AM05 gives orthorhombic Co3 Mn5 N2 (Pmm2, orthorhombic) (shear strain of +3.6% between the [010] and [100] directions) (remark: doubtful) a density of electronic states g(E) within roughly 0.2 eV on either side of the Fermi level of 0.769 states/eV per atom, a spin polarisation near the Fermi level of 28.87 % and a largest local magnetic moment (spin contribution) of 3.256 Bohr magnetons. LDA gives tetragonal Al4 Sr1 (I4/mmm, tetragonal) (-0.8% (100) biaxial strain) (remark: without LO-TO splitting) an ω_max(Γ) of 396 1/cm. PBE predicts that orthorhombic O8 Ti1 V1 W2 (Immm, orthorhombic) (remark: not the ground state) has an aggregate compressional wave velocity V_P of 7.055 km/s, a transverse acoustic velocity v_T in polycrystalline form of 3.919 km/s and an elastic Debye temperature θ_D of 585.3 K. RPBE gives orthorhombic Al1 La2 O7 Ta1 (Cmmm, orthorhombic) a calculated lowest direct band-gap energy E_dir of 0.752 eV. SevenNet-0 (machine-learned potential) gives cubic ordered Ta0.5Nb0.5Cr2 (F-43m, cubic) an enthalpy of formation of -0.20 eV per atom. LDA gives orthorhombic ordered Ta0.5Nb0.5Bi (Imm2, orthorhombic) an enthalpy of formation of 0.37 eV per atom. PBE predicts that tetragonal Co2 Mo1 Si2 V1 (P-4m2, tetragonal) (under an applied pressure of 3 GPa) (remark: doubtful) has a density of electronic states g(E) within roughly 0.2 eV on either side of the Fermi level of 0.943 states/eV per atom. HSE06 gives monoclinic ordered MoSe1.25Te0.75 (Pm, monoclinic) (-1% (001) biaxial strain) a calculated lowest direct band-gap energy E_dir of 1.304 eV. PBEsol predicts that rhombohedral Hg4 Sb1 (R-3m, rhombohedral) (under an applied pressure of 3 GPa) has a volumetric strain of -5.284 %. MACE-MPA-0 (machine-learned potential) gives InCu2GaO4 (P-3m1) an incompressibility of 129 GPa. bond-order (force field) gives cubic GaAs (shear strain of +3% between the [110] and [001] directions) a strain energy of 3.055 meV atom⁻¹ and a shear component of the stress tensor of 1.440 GPa. PBE gives tetragonal B1 In1 N2 (P-4m2, tetragonal) (+0.5% strain applied along the [110] axis) a V/N of 10.2 A^3/atom. SevenNet-0 (machine-learned potential) predicts that hexagonal ordered CuBr1.5I0.5 (P-6m2, hexagonal) (remark: without LO-TO splitting) has an ω_max(Γ) of 170 1/cm. SevenNet-0 (machine-learned potential) predicts that tetragonal As2 Ba1 Ir1 Mn1 (I-4m2, tetragonal) has an enthalpy of formation of -0.63 eV per atom. LDA gives Ta2Nb3N5 (R-3m) a V/N of 10.4 A^3/atom. PBE gives trigonal ordered Mg0.25Hg0.75S0.5Te0.5 (P3m1, trigonal) (remark: doubtful) a C44 of 11.53 GPa, a Poisson's ratio ν_H in the Hill approximation of 0.364, an aggregate compressional wave velocity V_P of 2.976 km/s, a transverse acoustic velocity v_T in polycrystalline form of 1.375 km/s and an elastic Debye temperature θ_D of 147.3 K.